DFT results

Q: What does r²SCAN+rVV10 give for a surface O atom (bonded to 2 Hf, and to Zr of the adsorbate; 0.7 Å below the adsorbate-free surface's top heavy atom) beside the adsorbed product of the step O-H* + O-Zr(NMe2)3* → (O)2Zr(NMe2)2* + HNMe2 (earlier: Zr(NMe2)4 binds at O-H and loses NMe2 as HNMe2) on surface-hydroxylated m-HfO₂(1̄11) (2.3 OH_t and 2.3 OH_br per nm²) (at a coverage of 0.76/nm²) (remark: the product may have lower forms)?
A: The shortest O–Hf bond is 2.03 Å, the max. O-Hf bond distance is 2.15 Å and the d(O–Zr_ads) is 2.07 Å.